Simulation summary

| crystal | symmetry | system | functional | lattice constant a [Å] | lattice constant c [Å] | mean distance from the doped site to its 4 nearest neighbours [Å] | change in volume per atom [%] |
|---|---|---|---|---|---|---|---|
| chalcopyrite CdGeP2 | #122 | Pd on the Ge site, 6.25% Pd | DFT-r2SCAN | 5.753 | 10.85 | 2.325 | -0.043 |